Calculated properties

We ran PBEsol ΔSCF on r2SCAN+rVV10 geometries on a surface Hf atom (bonded to 6 O, and to O of the adsorbate; 3.0 Å below the adsorbate-free surface's top heavy atom) beside intact adsorbed H2O on a-HfO2 functionalized with OH at 6.7 groups/nm² (coverage 0.84 per nm²) (remark: its lab check passed, but had no case like this; one small patch, and a learned potential made the glass; its calibration, in a metal, may not carry over; less sure for a transition metal in a compound) and found that its Hf 4f7/2 XPS peak position on a binding-energy scale zeroed at the adsorbate-free surface's vacuum level and calibrated with one measured line is 20.53 eV.
When a Hf atom (in C2H7HfO2; bonded to H and 2 O, and to 2 O of the surface) of the adsorbed product of the step O-Hf(OMe)3* → O-HfH(OMe)2* + H2C=O (earlier: Hf(OMe)4 monomer binds at O-H and loses OMe as MeOH) on α-cristobalite SiO2(101) surface with 4.9 single silanol groups per nm² (coverage 0.61 per nm²) is calculated with r2SCAN ΔSCF on r2SCAN+rVV10 geometries (remark: its lab check passed, but had no case like this; its calibration, in a metal, may not carry over; the product may have lower forms; less sure for a transition metal in a compound), the Hf 4f7/2 XPS peak position on a binding-energy scale zeroed at the adsorbate-free surface's vacuum level and calibrated with one measured line is 22.30 eV.